Relaxed structures from a DFT study of Au on In's site in InP (F-43m)

They can include metastable forms, forms that only their symmetry keeps from distorting, and reference structures, such as a clean host or a free molecule. Many lattices were held, and may come from another functional. Learned potentials proposed many of the starting structures, and made any amorphous part.

A supercell with the defect (1 Au, 107 In and 108 P atoms, charge +1, net moment 3 μB), relaxed in HSE06:
216
Lattice="0 0 17.7201 0 17.7203 0 -17.7203 0 0" pbc="T T T"
In -11.809 0 0
In -5.913 0 0.001
In -2.937 2.937 0.021
In -8.86 2.952 0.001
In -5.899 5.899 0.003
In 0 5.913 0
In -14.767 8.862 0
In -2.952 8.86 0
In -11.821 11.82 0.002
In 0.001 11.809 0.001
In -14.786 14.785 0.009
In -8.862 14.767 0.001
Au -17.712 17.709 0.009
P -16.303 1.43 1.415
P -1.427 16.305 1.416
P -10.337 1.476 1.477
P -4.434 1.473 1.478
P -13.302 4.419 1.477
P -7.383 4.428 1.476
P -1.473 4.434 1.477
P -16.243 7.385 1.477
P -10.341 7.38 1.476
P -4.429 7.383 1.476
P -13.293 10.339 1.476
P -7.38 10.341 1.476
P -1.477 10.336 1.477
P -16.248 13.292 1.474
P -10.339 13.293 1.476
P -4.419 13.302 1.478
P -13.292 16.246 1.473
P -7.385 16.244 1.477
In -2.943 0.012 2.942
In -0.014 2.942 2.943
In -17.713 14.786 2.936
In -14.785 17.711 2.934
In -8.862 0 2.953
In -11.815 2.95 2.951
In -5.91 2.957 2.957
In -14.77 5.908 2.95
In -8.861 5.906 2.952
In -2.957 5.91 2.957
In -11.815 8.861 2.952
In -5.907 8.861 2.952
In 0 8.861 2.953
In -14.765 11.815 2.955
In -8.862 11.815 2.952
In -2.95 11.813 2.951
In -11.815 14.765 2.956
In -5.908 14.77 2.951
P -13.306 1.475 4.414
P -7.384 1.475 4.429
P -1.476 1.474 4.432
P -16.243 4.418 4.418
P -10.339 4.428 4.429
P -4.43 4.43 4.431
P -13.292 7.382 4.428
P -7.384 7.384 4.429
P -1.475 7.384 4.429
P -16.245 10.339 4.428
P -10.337 10.337 4.429
P -4.428 10.339 4.429
P -13.291 13.291 4.429
P -7.383 13.292 4.428
P -1.476 13.305 4.415
P -16.247 16.247 4.428
P -10.339 16.245 4.427
P -4.418 16.243 4.418
In -5.902 0.004 5.902
In 0 0 5.911
In -14.769 2.95 5.906
In -8.862 2.953 5.908
In -2.957 2.957 5.91
In -11.814 5.907 5.906
In -5.909 5.909 5.909
In -0.004 5.901 5.902
In -14.769 8.862 5.905
In -8.861 8.861 5.906
In -2.953 8.861 5.908
In -17.718 11.82 5.9
In -11.813 11.813 5.907
In -5.907 11.815 5.906
In -14.765 14.765 5.906
In -8.862 14.769 5.905
In -2.95 14.769 5.906
In -11.821 17.718 5.899
P -16.244 1.477 7.384
P -10.342 1.473 7.378
P -4.428 1.475 7.383
P -13.292 4.428 7.381
P -7.383 4.428 7.384
P -1.476 4.429 7.383
P -16.245 7.38 7.379
P -10.337 7.383 7.383
P -4.428 7.383 7.385
P -13.291 10.337 7.383
P -7.383 10.337 7.383
P -1.474 10.342 7.379
P -16.245 13.293 7.381
P -10.337 13.292 7.383
P -4.429 13.292 7.381
P -13.293 16.244 7.381
P -7.38 16.245 7.379
P -1.476 16.244 7.384
In -14.767 -0.001 8.858
In -8.859 0.002 8.861
In -2.952 0 8.86
In -11.813 2.953 8.858
In -5.906 2.952 8.863
In 0.001 2.952 8.86
In -14.768 5.907 8.859
In -8.86 5.907 8.86
In -2.953 5.906 8.863
In -11.814 8.861 8.859
In -5.907 8.86 8.86
In -0.003 8.859 8.861
In -14.769 11.815 8.859
In -8.861 11.814 8.859
In -2.953 11.813 8.859
In -11.815 14.769 8.859
In -5.907 14.768 8.86
In 0 14.767 8.859
P -13.291 1.475 10.336
P -7.377 1.473 10.343
P -1.476 1.477 10.336
P -16.244 4.429 10.337
P -10.336 4.428 10.337
P -4.427 4.427 10.341
P -13.291 7.384 10.336
P -7.382 7.382 10.338
P -1.474 7.377 10.343
P -16.245 10.342 10.34
P -10.337 10.337 10.337
P -4.428 10.336 10.337
P -13.292 13.292 10.338
P -7.384 13.291 10.336
P -1.475 13.291 10.337
P -16.244 16.244 10.335
P -10.342 16.245 10.34
P -4.429 16.245 10.337
In -11.818 0.004 11.819
In 0.001 0 11.807
In -2.95 2.95 11.816
In -14.763 2.958 11.81
In -8.857 2.953 11.814
In -17.718 5.899 11.821
In -11.811 5.909 11.811
In -5.906 5.905 11.814
In -14.768 8.861 11.813
In -8.86 8.86 11.813
In -2.953 8.858 11.814
In -11.814 11.815 11.813
In -5.909 11.811 11.811
In -0.004 11.819 11.819
In -14.77 14.77 11.812
In -8.861 14.768 11.814
In -2.957 14.764 11.81
In -5.899 17.718 11.821
P -16.242 1.474 13.286
P -10.336 1.476 13.291
P -4.411 1.474 13.309
P -13.289 4.431 13.29
P -7.379 4.427 13.293
P -1.473 4.412 13.308
P -16.244 7.384 13.291
P -10.335 7.383 13.292
P -4.427 7.379 13.293
P -13.291 10.339 13.292
P -7.383 10.336 13.292
P -1.476 10.337 13.291
P -16.243 13.302 13.302
P -10.339 13.292 13.292
P -4.43 13.29 13.29
P -13.302 16.243 13.302
P -7.383 16.245 13.292
P -1.473 16.242 13.286
In -14.777 0.013 14.776
In -8.86 0 14.768
In -17.697 2.94 14.781
In -11.81 2.957 14.763
In -5.904 2.95 14.77
In -14.763 5.911 14.762
In -8.857 5.906 14.767
In -2.95 5.904 14.77
In -11.812 8.862 14.767
In -5.906 8.858 14.767
In 0 8.861 14.768
In -14.769 11.814 14.77
In -8.861 11.813 14.767
In -2.957 11.811 14.763
In -11.814 14.769 14.77
In -5.91 14.764 14.763
In -0.014 14.777 14.777
In -2.937 17.699 14.783
P -13.288 1.475 16.245
P -7.384 1.477 16.244
P -16.242 4.435 16.246
P -10.337 4.429 16.244
P -4.411 4.411 16.247
P -13.291 7.384 16.245
P -7.377 7.377 16.247
P -1.477 7.385 16.243
P -16.244 10.336 16.244
P -10.341 10.342 16.247
P -4.429 10.337 16.245
P -13.306 13.306 16.244
P -7.384 13.292 16.245
P -1.475 13.288 16.246
P -10.336 16.244 16.244
P -4.433 16.243 16.247
P -1.411 1.413 16.307
P -16.304 16.304 16.291
In -14.777 2.945 17.706
In -11.818 5.902 17.716
In -8.859 8.859 17.717
In -5.902 11.819 17.716
In -2.943 14.777 17.708

A supercell with the defect (1 Au, 107 In and 108 P atoms, charge +1, net moment 1 μB), relaxed in HSE06:
216
Lattice="0 0 17.7201 0 17.7203 0 -17.7203 0 0" pbc="T T T"
In -11.819 0.004 0.003
In -14.769 2.951 0.003
In -8.864 2.958 0.003
In -17.718 5.9 0.006
In -11.811 5.909 0.003
In -5.904 5.906 0.004
In -2.94 8.841 0.017
In -14.76 8.858 0.005
In -17.7 11.801 0.017
In -14.766 14.765 0.004
P -4.439 1.44 1.434
P -7.373 10.357 1.45
P -10.301 13.298 1.435
P -7.372 16.231 1.449
P -16.248 1.471 1.478
P -10.334 1.474 1.475
P -13.289 4.429 1.478
P -7.381 4.428 1.478
P -1.481 4.422 1.48
P -16.241 7.381 1.481
P -10.331 7.388 1.478
P -4.43 7.376 1.486
P -13.283 10.341 1.48
P -1.471 10.331 1.483
P -16.236 13.29 1.486
P -4.428 13.288 1.458
P -13.288 16.241 1.478
P -1.497 16.233 1.45
In -5.911 2.931 2.936
In -5.902 8.873 2.944
In -8.848 11.822 2.94
In -2.953 11.813 2.947
In -11.792 14.771 2.937
In -5.901 14.76 2.941
In -0.013 14.762 2.944
In -8.854 17.714 2.94
In -2.962 17.708 2.94
In -0.004 2.948 2.956
In -11.814 2.953 2.955
In -14.766 5.905 2.957
In -8.857 5.91 2.957
In -2.955 5.9 2.961
In -17.717 8.857 2.961
In -11.808 8.864 2.957
In -14.76 11.815 2.961
In -14.77 17.717 2.956
P -13.29 1.473 4.429
P -7.38 1.464 4.424
P -1.488 1.465 4.423
P -16.247 4.427 4.429
P -10.333 4.43 4.429
P -4.436 4.413 4.425
P -13.287 7.387 4.43
P -7.378 7.396 4.426
P -1.48 7.382 4.436
P -16.243 10.34 4.436
P -10.326 10.348 4.424
P -4.431 10.344 4.429
P -13.273 13.296 4.426
P -7.378 13.294 4.425
P -1.484 13.291 4.429
P -16.256 16.238 4.426
P -10.325 16.24 4.424
P -4.434 16.238 4.425
In -8.858 2.949 5.902
In -2.96 2.941 5.91
In -14.77 2.951 5.905
In -11.812 5.909 5.905
In -5.909 5.909 5.904
In -0.003 5.904 5.908
In -14.765 8.863 5.909
In -8.854 8.871 5.909
In -2.957 8.865 5.909
In -11.801 11.821 5.911
In -5.905 11.819 5.909
In -0.005 11.818 5.909
In -14.769 14.769 5.904
In -8.852 14.767 5.909
In -2.959 14.765 5.908
In -11.809 17.718 5.902
In -5.907 17.712 5.909
In -0.011 17.714 5.908
P -16.251 1.473 7.377
P -10.334 1.474 7.38
P -4.434 1.464 7.394
P -13.292 4.431 7.378
P -7.381 4.426 7.38
P -1.483 4.425 7.38
P -16.246 7.385 7.382
P -10.333 7.391 7.377
P -4.435 7.394 7.391
P -13.285 10.344 7.38
P -1.484 10.344 7.391
P -7.38 10.351 7.395
P -16.254 13.295 7.39
P -10.324 13.294 7.394
P -4.435 13.295 7.394
P -13.286 16.241 7.38
P -7.381 16.241 7.394
P -1.491 16.24 7.395
In -14.77 -0.001 8.852
In -8.861 0.001 8.864
In -5.909 2.948 8.864
In -11.814 2.954 8.854
In -0.004 2.951 8.856
In -14.768 5.908 8.857
In -8.859 5.91 8.852
In -2.958 5.906 8.857
In -11.811 8.864 8.856
In -5.91 8.879 8.878
In -0.003 8.863 8.859
In -14.766 11.818 8.857
In -8.85 11.826 8.884
In -2.961 11.821 8.871
In -11.808 14.769 8.864
In -5.908 14.768 8.88
In -0.018 14.77 8.877
In -2.966 17.711 8.883
P -13.299 1.48 10.327
P -7.389 1.472 10.349
P -1.48 1.473 10.34
P -16.249 4.43 10.331
P -10.341 4.438 10.327
P -4.433 4.429 10.334
P -13.291 7.388 10.331
P -7.381 7.384 10.335
P -1.48 7.383 10.333
P -16.244 10.34 10.333
P -10.333 10.34 10.34
P -13.289 13.293 10.334
P -16.244 16.241 10.335
P -10.333 16.25 10.348
P -4.433 10.366 10.376
P -7.377 13.309 10.382
P -1.505 13.293 10.375
P -4.448 16.237 10.382
In -17.715 0.004 11.809
In -11.825 0.007 11.806
In -14.77 2.956 11.809
In -8.868 2.965 11.806
In -2.952 2.958 11.809
In -11.816 5.91 11.809
In -5.907 5.906 11.812
In -0.002 5.907 11.81
In -14.767 8.861 11.81
In -8.863 8.855 11.809
In -2.953 8.856 11.818
In -17.716 11.813 11.818
In -11.818 11.812 11.809
In -14.766 14.767 11.812
In -5.932 -0.001 11.857
In -5.912 11.848 11.883
In -8.86 14.793 11.856
In -2.985 14.774 11.881
P -16.242 1.477 13.29
P -10.369 1.509 13.273
P -4.433 1.485 13.293
P -13.299 4.439 13.285
P -7.387 4.434 13.286
P -1.477 4.429 13.29
P -16.241 7.381 13.287
P -10.337 7.383 13.29
P -4.427 7.377 13.29
P -13.289 10.337 13.29
P -7.383 10.323 13.3
P -1.456 10.316 13.287
P -16.237 13.287 13.29
P -10.345 13.293 13.293
P -13.294 16.247 13.286
P -1.462 16.244 13.3
P -7.381 16.24 13.397
P -4.437 13.298 13.459
Au -5.929 14.79 14.637
In -8.857 11.82 14.748
In -2.959 17.717 14.747
In -14.767 0.001 14.767
In -8.909 0.048 14.753
In -0.003 2.949 14.762
In -11.83 2.969 14.769
In -5.908 2.965 14.766
In -14.769 5.909 14.768
In -8.861 5.907 14.767
In -2.95 5.905 14.77
In -17.708 8.848 14.777
In -5.9 8.848 14.773
In -11.809 8.864 14.762
In -14.765 11.81 14.769
In -2.907 11.768 14.801
In -17.708 14.761 14.773
In -11.826 14.768 14.766
P -7.289 13.337 16.121
P -4.476 16.149 16.121
P -13.293 1.478 16.244
P -7.393 1.483 16.229
P -1.486 1.466 16.244
P -16.246 4.424 16.245
P -10.338 4.432 16.244
P -4.429 4.433 16.245
P -13.284 7.386 16.245
P -7.383 7.378 16.246
P -1.47 7.375 16.248
P -16.235 10.33 16.248
P -10.326 10.346 16.244
P -13.293 13.289 16.245
P -16.238 16.243 16.246
P -10.344 16.253 16.23
P -4.413 10.308 16.253
P -1.447 13.273 16.253
In -8.822 14.781 17.648
In -5.921 17.681 17.647
In -2.957 2.95 17.717
In -8.855 8.861 17.718
In -11.811 11.817 17.717
In -5.89 11.829 17.673
In -2.968 14.75 17.673
In -0.001 17.715 17.718
